## an isolated pair of neutral Y and Hg atoms, lowest electronic state found, positive if the Hg end is positive
scalar-relativistic r2SCAN results
dipole at 0.35 Å internuclear separation: -1.39 D
dipole at 0.4 Å internuclear separation: -4.31 D
dipole at 0.45 Å internuclear separation: -1.61 D
dipole at 0.5 Å internuclear separation: -1.88 D
dipole at 0.6 Å internuclear separation: -2.50 D
dipole at 0.7 Å internuclear separation: -5.91 D

## gas-phase ion-pair formation e⁻ + SnH2(NCMe) → SnH(NCMe)⁺ + H⁻ + e⁻, NCMe: acetonitrile
ωB97M-V//ωB97X-D3(BJ) results
remark: not checked against measurements
thermochemical onset at 0 K: 7.77 eV